Compound, Case, Functional, Remark, Mean energy of the majority-spin Ta d level in the conduction band above the valence band edge [eV], "Bottom of the majority-spin Ta d level in the conduction band, above the valence band edge [eV]", E_top − E_VBM of the majority-spin Ta d resonance in the conduction band [eV], Majority-spin CB Ta d level occupation [%], Localisation on the Ta atom of the majority-spin Ta d band in the conduction band [%]
Zn2SnO4 (P4122) with Ta at 1.5×10²¹ cm⁻³ on 6.25% of Zn sites, "dopants: neutral and periodic, site neighbors: 6 O, lattice: undoped r2SCAN, site symmetry: 1, SOC: off", HSE06 on r²SCAN geometries, not checked against measurements, 6.47, 6.34, 6.66, 0.0, 42